r²SCAN+rVV10 run on amorphous TiO2, one Ne atom, at one cell's bottleneck, in a ring of 5 Ti and 5 O atoms, centred 1.64 Å from the nearest atom of the undisturbed glass, closest contact Ne to O 2.23 Å, at the transition state (remark: a learned potential made the glass) finished: Bader charge on Ne = -0.05 e, maximum atomic displacement of the glass = 0.59 Å, energy cost of deforming the glass = 0.54 eV
r²SCAN+rVV10 run on densified amorphous SiO2 network, one Ne atom, saddle-point configuration at one amorphous cell's Si8O8 ring bottleneck, nearest atom 1.85 Å from the center in the gas-free matrix, minimum penetrant–matrix distance Ne–O 2.28 Å (remark: the glass is a bond-switching model) finished: Bader charge on Ne = -0.04 e, maximum atomic displacement of the glass = 0.45 Å, energy cost of deforming the glass = 0.35 eV
r²SCAN+rVV10 run on hydrogenated amorphous silicon carbonitride (SiCN:H) with 21% H (modelled as Si46N32C26H28), one Ne atom, at one cell's lowest site, centred 2.21 Å from the nearest atom of the undisturbed glass, closest contact Ne to H 2.22 Å, at rest (remark: the glass is a bond-switching model) finished: Bader charge on Ne = -0.03 e, maximum atomic displacement of the glass = 0.08 Å, energy cost of deforming the glass = 0.00 eV
r²SCAN+rVV10 run on OSG network (SiCOH) of composition Si30C10O55H30 with a third as many CH3 groups as silicon atoms, one Ne atom, energetically preferred site in one glass model, centered 3.03 Å from the nearest atom of the unperturbed network, closest approach Ne–O at 3.04 Å, guest at rest (remark: the glass is a bond-switching model) finished: Bader charge on Ne = -0.01 e, maximum atomic displacement of the glass = 0.02 Å, energy cost of deforming the glass = 0.00 eV
r²SCAN+rVV10 run on a-SiN:H with 20 at.% H (Si44N62H26 model), one Ne atom, energetically preferred site in one glass model, centered 2.12 Å from the nearest atom of the unperturbed network, closest approach Ne–H at 2.16 Å, guest at rest (remark: the glass is a bond-switching model) finished: Bader charge on Ne = -0.04 e, maximum atomic displacement of the glass = 0.21 Å, energy cost of deforming the glass = 0.01 eV
r²SCAN+rVV10 run on glassy Nb2O5, one Ne atom, energetically preferred site in one glass model, centered 2.88 Å from the nearest atom of the unperturbed network, closest approach Ne–O at 2.89 Å, guest at rest (remark: a learned potential made the glass) finished: Bader charge on Ne = -0.02 e, maximum atomic displacement of the glass = 0.01 Å, energy cost of deforming the glass = 0.00 eV
r²SCAN+rVV10 run on amorphous ZrO2, one Ne atom, at one cell's lowest site, centred 2.37 Å from the nearest atom of the undisturbed glass, closest contact Ne to O 2.44 Å, at rest (remark: a learned potential made the glass) finished: Bader charge on Ne = -0.05 e, maximum atomic displacement of the glass = 0.14 Å, energy cost of deforming the glass = 0.06 eV
r²SCAN+rVV10 run on amorphous Al2O3, one Ne atom, at one cell's lowest site, centred 2.58 Å from the nearest atom of the undisturbed glass, closest contact Ne to O 2.65 Å, at rest (remark: a learned potential made the glass) finished: Bader charge on Ne = -0.04 e, maximum atomic displacement of the glass = 0.07 Å, energy cost of deforming the glass = 0.01 eV
r²SCAN+rVV10 run on H-free amorphous silicon oxycarbide with 9 at.% C (Si42C10O64 model), one Ne atom, transition state, bottleneck of one cell, ring atoms: 6 Si, 1 C and 5 O, center to nearest atom of unperturbed glass: 1.73 Å, shortest contact: 2.27 Å for Ne–O (remark: the glass is a bond-switching model) finished: Bader charge on Ne = -0.04 e, maximum atomic displacement of the glass = 0.56 Å, energy cost of deforming the glass = 0.45 eV
r²SCAN+rVV10 run on amorphous SiO2 (OH/Si = 1/6, modeled as Si36O75H6), one Ne atom, energetically preferred site in one glass model, centered 3.01 Å from the nearest atom of the unperturbed network, closest approach Ne–H at 3.01 Å, guest at rest (remark: the glass is a bond-switching model) finished: Bader charge on Ne = -0.01 e, maximum atomic displacement of the glass = 0.01 Å, energy cost of deforming the glass = 0.00 eV
r²SCAN+rVV10 run on a-SiCN:H with 39 at.% H (modeled as Si36N22C28H54), one Ne atom, energetically preferred site in one glass model, centered 2.33 Å from the nearest atom of the unperturbed network, closest approach Ne–H at 2.34 Å, guest at rest (remark: the glass is a bond-switching model) finished: Bader charge on Ne = -0.02 e, maximum atomic displacement of the glass = 0.03 Å, energy cost of deforming the glass = 0.00 eV
r²SCAN+rVV10 run on amorphous sp²-BN, one Ne atom, saddle-point configuration at one amorphous cell's B8N8 ring bottleneck, nearest atom 2.15 Å from the center in the gas-free matrix, minimum penetrant–matrix distance Ne–N 2.33 Å (remark: the glass is a bond-switching model) finished: Bader charge on Ne = -0.05 e, maximum atomic displacement of the glass = 0.18 Å, energy cost of deforming the glass = 0.14 eV
r²SCAN+rVV10 run on glassy Si4O5N2, one Ne atom, energetically preferred site in one glass model, centered 2.74 Å from the nearest atom of the unperturbed network, closest approach Ne–O at 2.77 Å, guest at rest (remark: a learned potential made the glass) finished: Bader charge on Ne = -0.02 e, maximum atomic displacement of the glass = 0.04 Å, energy cost of deforming the glass = 0.00 eV
r²SCAN+rVV10 run on hybrid organosilica glass (SiCOH) with CH2 substituted for one in four bridging oxygens (simulation cell Si32C16O48H32), one Ne atom, energetically preferred site in one glass model, centered 2.73 Å from the nearest atom of the unperturbed network, closest approach Ne–H at 2.74 Å, guest at rest (remark: the glass is a bond-switching model) finished: Bader charge on Ne = -0.02 e, maximum atomic displacement of the glass = 0.03 Å, energy cost of deforming the glass = 0.00 eV
r²SCAN+rVV10 run on amorphous AlN, one Ne atom, at one cell's bottleneck, in a ring of 4 Al and 4 N atoms, centred 1.24 Å from the nearest atom of the undisturbed glass, closest contact Ne to Al 1.94 Å, at the transition state (remark: a learned potential made the glass; bonds of the glass change) finished: Bader charge on Ne = -0.13 e, maximum atomic displacement of the glass = 0.79 Å, energy cost of deforming the glass = 1.71 eV
r²SCAN+rVV10 run on amorphous SiBCN containing 8 atomic percent hydrogen (modeled as Si28B24N54C8H10), one Ne atom, transition state, bottleneck of one cell, ring atoms: 4 Si, 3 B and 7 N, center to nearest atom of unperturbed glass: 1.85 Å, shortest contact: 2.25 Å for Ne–N (remark: the glass is a bond-switching model) finished: Bader charge on Ne = -0.06 e, maximum atomic displacement of the glass = 0.51 Å, energy cost of deforming the glass = 0.47 eV